Crystal & Symmetry & Method & Spin splitting at the valence edge in r2SCAN [meV] & Split-off energy of the conduction edge in r2SCAN [eV] & Spin splitting at the conduction edge in r2SCAN [meV] & Linear coefficient of the conduction edge's spin splitting in r2SCAN [eV Å] & Share of Rashba's pattern in the conduction edge's spins in r2SCAN [%] \\
\hline
Tl₃TaO₄ & I4̄3m & r2SCAN with spin-orbit coupling & 4 & 0.417 & 0.000 & 0.00 & 0.00 \\